formula; symmetry; system; theory; remark; electronic DOS in a window of about ±0.4 eV centered on the Fermi energy [states/eV per atom]
VNiP; P-62m; Fe substituting for Ni, 1 in 9; DFT (LDA); doubtful: the average over energy may be far from the value at the Fermi level itself, and can even change the other way; 0.952